Simulation summary

1. gallium nitride (GaN), substitutional In impurity at the Ga site adjacent to a substitutional Mn impurity at the Ga site, charge -1, spin 5/2, about Cs symmetry, nucleus: N with 2 Ga at 1.88 to 1.89 Å, 1 Mn at 2.06 Å and 1 In at 2.08 Å, 2.06 Å from the atom with the most spin: r2SCAN on HSE06 geometries quadrupole coupling eQVzz/h of ¹⁴N -1.34 MHz, net spin on the atom (in its Voronoi cell) 0.085 electrons
2. hexagonal boron nitride, substitutional Be impurity at the B site adjacent to a substitutional Be impurity at the B site, at the measured lattice, charge +1, spin 3/2, about C1 symmetry, nucleus: N with 2 B at 1.42 to 1.44 Å and 1 Be at 1.57 Å, 2.75 Å from the atom with the most spin: r2SCAN on HSE06 geometries quadrupole coupling eQVzz/h of ¹⁴N 3.33 MHz, net spin on the atom (in its Voronoi cell) 0.302 electrons
3. wurtzite AlN in P63mc, Ir on Al's site, charge -1, spin 3/2, about C3v symmetry, nucleus: N with 3 Al at 1.84 to 1.85 Å and 1 Ir at 2.14 Å, 2.14 Å from the atom with the most spin, mean of 3 alike: r2SCAN on HSE06 geometries quadrupole coupling eQVzz/h of ¹⁴N 1.63 MHz, net spin on the atom (in its Voronoi cell) 0.184 electrons